Mo(110): cyclo[C(CH₃)CH₂CH₂CHCHCH]* → cyclo[C(CH₃)CH₂CHCHCHCH]* + H* was studied in optB88-vdW//rev-vdW-DF2 (remark: the same calculation in rev-vdW-DF2 missed its lab check), where its activation barrier from the adsorbed reactant equals 0.25 eV and its energy of the transition state relative to the gas-phase reactant equals -2.17 eV.

the surface reaction CHCHCHC(a) → CHCHC(a) + CH(a) on NiSi(010) terminated by both Ni and Si atoms (cell with b < a < c) was studied in r²SCAN+rVV10//rev-vdW-DF2 (remark: the same calculation in rev-vdW-DF2 missed its lab check; the surface itself rearranges), where its activation barrier from the adsorbed reactant equals 1.88 eV.

decomposition of surface-bound Mo(PF₃) to Mo* and PF₃* on Si-terminated tetragonal MoSi₂ (112) was studied in r²SCAN+rVV10//rev-vdW-DF2 (remark: the same calculation in rev-vdW-DF2 missed its lab check), where its activation barrier from the adsorbed reactant equals 1.59 eV.

Within optB88-vdW//rev-vdW-DF2, the splitting of surface-bound BCl into adsorbed boron and chlorine atoms on Rh(211) (remark: the same calculation in rev-vdW-DF2 missed its lab check) is found to have an activation barrier from the adsorbed reactant of 0.31 eV.